Simulation summary

At the r²SCAN level, an Ag atom occupying a Hg lattice site (Ag_Hg) in strontium mercury oxide (SrHgO2) (space group R-3m) (1 out of 7) shows a lattice parameter a of 3.837 Å, a length of lattice vector c of 19.12 Å, an average distance from the dopant site to its 2 nearest neighbors of 1.948 Å and a ΔV_atom/V_atom of -0.456 %.

According to MS1, a neutral Ba monovacancy (V_Ba) in Ba-Ir-Ga compound BaIrGa2 (space group P6_3/mmc) (32-site supercell, all Δμ = 0 relative to the elemental phases) (remark: doubtful: it includes the strain energy of another functional's geometry) has a formation energy E_f of 2.45 eV.

According to r²SCAN, a P atom occupying a Sn lattice site (P_Sn) (next to 2 Ge and 2 Sn) in ordered Sn0.25Ge0.75 (space group P-1) (1 out of 8) has a DOS near E_F (about ±0.4 eV) of 0.148 states/eV per atom.

According to rev-vdW-DF2, a neutral native Rh interstitial (Rh_i) in Mg-Ir-Rh-Sn compound Mg3Ir2RhSn3 (space group P-62m) (supercell size: 27 atoms) has a DOS near E_F (about ±0.4 eV) of 0.465 states/eV per atom.

According to DFT-LDA, the Ru-Sn-Pb compound RuSn3Pb5 (space group Amm2) has a DOS near E_F (about ±0.4 eV) of 0.596 states/eV per atom.

At the GGA-PBEsol level, the (10-11) surface of RuIr2Si2 (space group P-3m1) (11.4 Å film) shows a DOS near E_F (about ±0.2 eV) of 0.622 states/eV per atom.

At the HSE level, Ni7Cu2 (space group P-31m) shows a theoretical band-gap energy of 0.00 eV.

According to r2SCAN+rVV10, a neutral Ga monovacancy (V_Ga) (next to 3 Se and 1 Te) in Cu3 Ga3 Se2 Te4 (space group Cc) (supercell size: 24 atoms) has a theoretical width of the largest electronic gap close to E_F of 0.764 eV and a theoretical electronic gap between occupied and empty levels of 0.000 eV.

At the HSE level, wolframite-type scandium tantalate shows a theoretical width of the largest electronic gap close to E_F of 5.835 eV and a theoretical electronic gap between occupied and empty levels of 5.835 eV.

At the GAM level, a Se atom occupying a P lattice site (Se_P) (site 3 of 3) in Ge1 La2 Ni4 P3 (space group Cmm2) (1 out of 9) (remark: doubtful: it includes the strain energy of another functional's geometry) shows a substitution energy of 0.64 eV.

At the r²SCAN level, the (100) surface of Fe4Pt2Pd2Ni (space group C2/m) (5.4 Å film) shows a DOS near E_F (about ±0.2 eV) of 0.687 states/eV per atom, a spin polarisation near the Fermi level of -57.67 % and a max. atomic spin moment m_s of 3.317 Bohr magnetons.

At the GGA-PBEsol level, a B atom occupying a C lattice site (B_C) (site 1 of 2) in Mo2C (dimolybdenum carbide) (space group P-31m) (1 out of 9) shows a substitution energy of 0.21 eV.